First-principles data

one adsorbed tungsten atom on a dimerized Si(100)-(2×1) surface whose dimer atoms each carry a single fluorine atom, surface reactions not excluded
functional: PBEsol
remark: the same calculation in r2SCAN+rVV10 missed its lab check; it reacts with the surface, and a lower structure may well be missing
energy required to remove the adatom from the surface to vacuum as a free atom: 5.23 eV